compound, space group, case, theory, remark, result, lab value
Cd2Ni3O8, C2/m, -, r2SCAN+U, -, total magnetic moment per atom 0.00 Bohr magnetons per atom, -
VZrO₄, #13, -, r2SCAN, -, bulk elastic modulus 236 GPa, -
Sr₆CaSnB₆O₁₈, #148, -, HSE06, -, computed direct band gap 5.95 eV; mass density 4.23 g/cm³; E_hull (compound itself excluded from the hull) -2 meV atom⁻¹, -
AsTe3, R-3m, -, "Meep, on r2SCAN+rVV10", -, wire-grid polarisation extinction ratio for 193 nm light 7.7 dB; wire-grid transmittance T at λ = 193 nm 51 %, -
(010) ordered Mg₀.₇₅Zn₀.₂₅O surface, #31, -, r2SCAN, -, ionization potential (IP) 5.98 eV, -
InCuSeS, #24, "gap: HSE06, wavelength: 1310, thickness: 500", r2SCAN, -, computed Kane energy at the minimum direct band gap 1.41 eV, -
(43̄1̄1) Pd₁₂Te surface, #148, -, PBEsol, -, work function 5.22 eV, -
Tc₂MoTi, #225, -, r2SCAN, -, E_f -0.40 eV per atom, -
γ-Ni₃Mo, -, -, PBEsol, -, E_f -0.12 eV per atom, -
ZnTeO₃, #61, -, r2SCAN, -, bulk elastic modulus 57 GPa, -
Ag3Al, R3, (0001) surface, r2SCAN, -, surface energy σ 1.07 J/m^2, -
MoSeS, #160, -, r2SCAN+D4, -, G 33 GPa; elastic modulus 81 GPa, -
Ti₅Ni₃Li₄O₁₆, #10, -, r2SCAN+U, -, computed band gap 1.53 eV, -
CaLaCrTiO6, Pc, -, HSE06, -, "highest zone-centre vibrational wavenumber from HSE06, excluding the LO shift 788 cm^-1; HSE06-calculated scattering efficiency S of the strongest Raman band above 50 cm⁻¹ 127.1 10⁻⁹ per cm and steradian; total Raman dS/dΩ (HSE06, non-LO modes with ω > 50 cm⁻¹) 474.9 10⁻⁹ per cm and steradian; area of the most intense Raman band as a percentage of the total spectral area (HSE06) 27 %; HSE06 Raman shift of the most intense line 788 cm^-1", -
PbLi₃, #225, -, r2SCAN, -, mass density 5.10 g/cm³; E_hull (compound itself excluded from the hull) 1 meV atom⁻¹; cohesive energy 2.28 eV per atom; DOS at the Fermi level 0.31 per eV per atom, "density = 5.06 g/cm³ (β-Li3Bi type, X-ray density, X-ray diffraction)"
Sc₂Sr₂O₅, #55, -, r2SCAN, -, electronic contribution to the dielectric constant from r2SCAN 3.85, -
Al₂Gd, #227, -, r2SCAN, -, mass density 5.73 g/cm³; E_hull (compound itself excluded from the hull) -101 meV atom⁻¹; cohesive energy 4.31 eV per atom; DOS at the Fermi level 0.34 per eV per atom, density = 5.689 g/cm³ (X-ray density)
W₂O₃I₄, #12, -, r2SCAN+rVV10, the magnetic order is undecided, max. atomic moment 0.07 μ_B; magnetization 0.02 T; unsigned degree of spin polarisation at EF 65 %, -
In₄CdSb₄Se, #160, "temperature: 300, mass of: Cd, mass: 300.0", "Boltzmann equation in r2SCAN, with Cd's mass set to 300", without scattering by electrons, "κl,avg (300 K, BTE, r2SCAN, mass of one element modified) 4.01 W/(m K); largest principal value of the r2SCAN BTE lattice thermal conductivity tensor at room temperature with the mass of one element artificially altered 4.82 W/(m K); lattice thermal conductivity along the least conductive direction at room temperature (BTE, r2SCAN, one element's atomic mass modified) 2.39 W/(m K); ratio of κph along the most conductive direction to that along the least conductive at room temperature with one element assigned a different mass (Boltzmann transport, r²SCAN meta-GGA) 2.01; r2SCAN BTE isotope-pure κph at room temperature, averaged over directions, with one element assigned a different mass 4.06 W/(m K); lattice thermal conductivity along the a axis at room temperature from the Boltzmann transport equation in r2SCAN with the atomic mass of one element changed 4.82 W/(m K)", -
CaGeP₂O₈, #15, -, HSE06, -, computed band gap 6.41 eV, -
VMg₂N₃, #36, -, "Kwant, on bands from HSE06 with spin-orbit coupling", "or less, for an indirect gap, without phonons", tunnel diode peak current density JP -6 log₁₀ of A/cm²; reverse tunneling current at VR = 0.3 V -6 log₁₀ of A/cm², -
ordered CdSn₀.₅Si₀.₅N₂, #31, -, HSE06 with spin-orbit coupling, -, conduction-band density of states mass md* on the n-type side 0.23 mₑ; computed difference between the lowest direct and fundamental band gaps (E_dir − Eg) 0.00 eV, -
(001) NbCsS₅ surface, #14, -, r2SCAN, -, surface energy σ 0.11 J/m^2, -
Sn₅Cu₃Ba₂, #72, -, r2SCAN, -, "bandwidth of hyperbolic dispersion 0.00 eV; C* 2; lightness L* 79; a* (+ red, − green) -2; CIELAB yellow-blue coordinate b* 1; smallest eigenvalue of the plasma frequency tensor 3.12 eV", -